Computed values

Within r²SCAN, a neutral Zr interstitial in ZrTiCSe in P-6m2 (32-atom cell) is found to have a maximum displacement of a host atom from its unrelaxed position of 1.909 angstrom.

Mo2 N3 Ta1 in P-31m was studied in HSE06, where its density of states N(E) averaged over approximately E_F ± 0.4 eV equals 0.337 states/eV per atom.

C-site B in C1 N1 in Pnnm (1/16 substitution) was studied in PBEsol, where its ΔE_sub equals -1.79 eV.

Within HSE06, O-site S (site 3 of 6) in Cu1 I2 O6 in P21 (1/24 substitution) (remark: doubtful: it includes the strain energy of another functional's geometry) is found to have a ΔE_sub of 2.21 eV.

Within HSE06, a neutral O interstitial in Y3Zn4Ga4 in C2/m (33-atom cell) is found to have a density of states N(E) averaged over approximately E_F ± 0.4 eV of 0.191 states/eV per atom.

Within HSE06, Te-site Sb (site 2 of 2) in Cd7 S2 Se3 Te2 in Cm (1/6 substitution) is found to have a ΔE_sub of 1.81 eV.

Within r²SCAN, Sr substituting for K in Rb2KAg3Sb2 in R-3m (1 in 4) (remark: doubtful) is found to have a ΔE_sub of 0.62 eV.

Within PBEsol, a slab model of the (110) surface of Ir1 Sc1 Y1 Zn1 (≈10 Å thick, Sc → Lu substitution at the outermost Sc sites) is found to have an electron work function of 3.39 eV.

Within HSE12, La1 Mg6 Y1 in P4/mmm is found to have a computed energy band gap of 0.00 eV.

The neutral Sn vacancy in F1 S2 Sn1 Sr1 in P4/nmm (calculated in a cell of 40 atoms) was studied in r²SCAN (remark: doubtful: the result may have an error that comes from the set-up or the analysis), where its mean outward NN displacement Δr around the defect equals -0.041 angstrom.

Within r²SCAN, Ba-site Rb in Ba1 La1 Si2 Zn2 in P-3m1 (with 25% rubidium) is found to have an a-axis length of 4.269 angstrom, a lattice parameter c of 9.416 angstrom, a mean dopant-site bond length (CN = 12) of 3.597 angstrom and an atomic volume change ΔΩ/Ω_0 of 0.681 %.

Within HSE06, Nb12 Ta2 Ti1 in I4/m is found to have a formation energy of 0.01 eV atom⁻¹.

The neutral Nb vacancy (site 4 of 6) in C3 N4 Nb6 Ta1 in Cm (calculated in a cell of 42 atoms) was studied in PBEsol, where its density of states N(E) averaged over approximately E_F ± 0.4 eV equals 0.407 states/eV per atom.

Within HSE06+D3(BJ), the neutral P vacancy in Al1 B1 N1 P1 in R3m (calculated in a cell of 64 atoms) is found to have a computed largest energy gap near the Fermi level of 1.354 eV and a computed highest occupied to lowest unoccupied eigenvalue gap of 0.000 eV.

Within r²SCAN, Al1 Ir1 Rh1 Ti1 in Imm2 is found to have a density of states N(E) averaged over approximately E_F ± 0.4 eV of 0.306 states/eV per atom, a Hill shear modulus of 119.1 GPa, a Young's modulus E in the Hill approximation of 305.3 GPa, a polycrystalline Poisson's ratio ν (Hill average) of 0.281, a speed of sound (longitudinal, polycrystalline) of 6.002 km/s and an aggregate shear-wave velocity V_S of 3.310 km/s.

The (001) surface of SrPS4 in P-1 (14.9 Å film) was studied in PBEsol, where its electron affinity (EA) equals 3.78 eV.

Ir5 Nb2 Ta2 in Immm was studied in HSE06 (remark: doubtful: the cells may differ in a second way, such as a distortion that only some of them made, so their differences needn't come from the stated change), where its density of states N(E) averaged over approximately E_F ± 0.4 eV equals 0.358 states/eV per atom and its excess enthalpy over a mechanical mixture of I4/mmm Ta4Ir5 and I4/mmm Nb4Ir5 equals -11.62 meV atom⁻¹.

S-site N (2-fold site) in ordered In0.5Al0.5S in C2/m (1/16 substitution) was studied in PET-OMat-S (machine-learned potential), where its ΔE_sub equals 1.47 eV.

the Mo1 Nb2 Ta1 W2(010) surface in Cmmm (film 11.4 angstroms in thickness) was studied in HSE06 (remark: doubtful: it includes the strain energy of another functional's geometry), where its surface energy equals 2.89 J/m2.

Fe-site Co (next to 8 Ni and 4 Pt) in Fe3 Ni7 Pt2 in P-4m2 (with 16.7% cobalt) was studied in r²SCAN, where its density of states N(E) averaged over approximately E_F ± 0.4 eV equals 0.703 states/eV per atom, its DOS spin polarization near E_F equals -60.26 %, its net spin magnetization integrated over the cell equals 30.17 μ_B and its largest local spin magnetic moment μ_spin equals 3.334 μ_B.

Within r²SCAN+D3(BJ)-ATM, HfV2O7 in Pa-3 is found to have a formation energy of -2.90 eV atom⁻¹.

Within PBEsol, Lu substituting for Sc in ScCo2Sn in Fm-3m (1 in 8) is found to have an a-axis length of 6.136 angstrom, a mean dopant-site bond length (CN = 8) of 2.691 angstrom and an atomic volume change ΔΩ/Ω_0 of 0.870 %.

Within r²SCAN, a neutral H vacancy (site 1 of 2) in KCuH2 in C2/m (32-atom cell) is found to have a net spin magnetization integrated over the cell of 1 μ_B and a largest local spin magnetic moment μ_spin of 0.027 μ_B.

AgCd2GaO4 in I-42m was studied in LDA (remark: doubtful: it includes the strain energy of another functional's geometry), where its formation energy equals -1.19 eV atom⁻¹.

Within MS-PBEl, vanadium-site Sn (7-fold site) in NiV2O6 (nickel metavanadate) in Amm2 (1/8 substitution) (remark: doubtful: the moment doesn't fit the electron count, so bands are partly filled on this k-mesh) is found to have a net spin magnetization integrated over the cell of 7.221 μ_B and a largest local spin magnetic moment μ_spin of 1.623 μ_B.

C4 N3 O1 Ti8 in R-3m was studied in HISS, where its density of states N(E) averaged over approximately E_F ± 0.4 eV equals 0.238 states/eV per atom.

the Cr1 Fe1 Si2 Y1(100) surface in I-4m2 (film 5.8 angstroms in thickness) was studied in TASK, where its magnetization M equals 1.14 μB per atom.

When PtAs2 (Pa-3) is measured, the density is 10.6 g/cm³ (sperrylite) and a = 6 Å (sperrylite, X-ray diffraction). PtAs2 in Pa-3 was studied in PBEsol, where its calculated density equals 10.70 g/cm^3, its mean nearest-neighbor separation equals 2.451 angstrom, its a-axis length equals 5.983 angstrom and its mean As NN distance equals 2.428 angstrom.

ordered W0.4Mo0.6S2 in Cm was studied in vdW-DF-cx (remark: doubtful: it includes the strain energy of another functional's geometry), where its formation energy equals -1.08 eV atom⁻¹.

Br5 Rb1 S1 Ta1 Tl1 in Imm2 was studied in PET-MAD-S 1.6 (machine-learned potential), where its excess enthalpy over a mechanical mixture of I4mm Tl2TaSBr5 and I4mm Rb2TaSBr5 equals -3.126 meV atom⁻¹.

A neutral S-on-Te antisite (next to 4 Cd) in Cd3Zn2S2Te3 in Cm (30-atom cell, from the pure elements) was studied in r²SCAN, where its formation enthalpy equals -0.87 eV.

Within r²SCAN, Al-site Ge in cubic Laves phase ScAl2 (1/16 substitution) is found to have an a-axis length of 7.544 angstrom, a mean dopant-site bond length (CN = 6) of 2.693 angstrom and an atomic volume change ΔΩ/Ω_0 of -0.451 %.